DFT results

- α-Al2O3 (R-3c), vacancy of Al, in its lowest form at each charge: HSEsol (remark: not checked against measurements) relaxation volume (charge -3, Fermi level at the valence band top) 5.9 Å³, relaxation volume (charge -3, Fermi level at the conduction band bottom) -17.9 Å³, slope of the formation energy with tensile biaxial strain in the (001) plane (charge -3, Fermi level at the valence band top) -340 meV/%, slope of the formation energy with tensile strain under uniaxial stress along [100] (charge -3, Fermi level at the valence band top) -120 meV/%